First-principles data

compound, symmetry, method, remark, result, measured
CaMgNb2O6, P42/nmc, r2SCAN, -, max. atomic moment 0.40 Bohr magnetons; μ_0M 0.00 T; abs((N_↑ − N_↓)/(N_↑ + N_↓)) at E_F 0.00 %; E(lowest non-FM order) − E(FM) -15 meV per magnetic atom, -
Ti4Nb2Mn6Ge, R-3m, r2SCAN, -, max. atomic moment 2.70 Bohr magnetons; μ_0M 0.14 T; abs((N_↑ − N_↓)/(N_↑ + N_↓)) at E_F 7 %, -
Ge2MoN4, P21/m, r2SCAN, -, max. atomic moment 0.69 Bohr magnetons; μ_0M 0.00 T; E(lowest non-FM order) − E(FM) -68 meV per magnetic atom, -
BiRhRuO6, P-31m, r2SCAN+rVV10, the magnetic order is undecided, max. atomic moment 1.28 Bohr magnetons; μ_0M 0.10 T; abs((N_↑ − N_↓)/(N_↑ + N_↓)) at E_F 99 %; E(lowest non-FM order) − E(FM) -81 meV per magnetic atom, -
LuSc2Co4Pd2In3, Immm, r2SCAN, -, max. atomic moment 1.53 Bohr magnetons; μ_0M 0.00 T; abs((N_↑ − N_↓)/(N_↑ + N_↓)) at E_F 0.00 %; E(lowest non-FM order) − E(FM) -79.5 meV per magnetic atom, -
Cr2InSi, P-1, r2SCAN, -, max. atomic moment 3.10 Bohr magnetons; μ_0M 0.00 T; abs((N_↑ − N_↓)/(N_↑ + N_↓)) at E_F 0.00 %, -
Nb2Se3, P6322, r2SCAN, -, max. atomic moment 1.21 Bohr magnetons; μ_0M 0.00 T; E(lowest non-FM order) − E(FM) -14 meV per magnetic atom, -
CaFe3O4, I-42m, r2SCAN, the magnetic order is undecided, max. atomic moment 3.32 Bohr magnetons; μ_0M 0.49 T; E(lowest non-FM order) − E(FM) -112 meV per magnetic atom, -
SrMnGeO5, Cmce, r2SCAN+U, -, max. atomic moment 2.50 Bohr magnetons; μ_0M 0.00 T; E(lowest non-FM order) − E(FM) -4 meV per magnetic atom, -
Li3Fe2O5, C2/c, r2SCAN+U, -, max. atomic moment 3.90 Bohr magnetons; μ_0M 0.00 T; E(lowest non-FM order) − E(FM) -68 meV per magnetic atom, -
Ga2RuO5, P-1, r2SCAN, -, max. atomic moment 1.14 Bohr magnetons; μ_0M 0.00 T; E(lowest non-FM order) − E(FM) -12 meV per magnetic atom, -
NdCoSi, I41md, r2SCAN, 4f moments left out, max. atomic moment 1.24 Bohr magnetons; μ_0M 0.00 T; abs((N_↑ − N_↓)/(N_↑ + N_↓)) at E_F 0.00 %; E(lowest non-FM order) − E(FM) -11 meV per magnetic atom, -
BiFeO3, P4mm, r2SCAN+U, -, max. atomic moment 3.73 Bohr magnetons; μ_0M 0.00 T; E(lowest non-FM order) − E(FM) -139 meV per magnetic atom, "BiFeO3 (perovskite, R3c): ordered moment 3.7 μB (for Fe, neutron diffraction); BiFeO3 (rhombohedral, R3c): saturation magnetisation 0.00616 T (film, weak ferromagnetism, from M-H loop)"
MnAlO2(BO3), P-1, r2SCAN+U, the magnetic order is undecided, max. atomic moment 2.54 Bohr magnetons; μ_0M 0.00 T; E(lowest non-FM order) − E(FM) -20 meV per magnetic atom, -
Ni10Co7Fe6Si7O40, P1, r2SCAN, the magnetic order is undecided, max. atomic moment 3.76 Bohr magnetons; μ_0M 0.29 T; E(lowest non-FM order) − E(FM) -111 meV per magnetic atom, -
LiCrB2O4(OH)2, C2/c, r2SCAN+U, -, max. atomic moment 2.39 Bohr magnetons; μ_0M 0.00 T; E(lowest non-FM order) − E(FM) -33 meV per magnetic atom, -